Calculated properties

When VWTi2Si4 in Pmmm is calculated with PET-OMAD-S (machine-learned potential) (remark: without LO-TO splitting), the highest phonon wavenumber at q = 0 (without LO–TO splitting) is 413 1/cm.

We ran PBEsol on AgAu4Pd in P-6m2 and found that its V/N is 17.0 Å3/atom.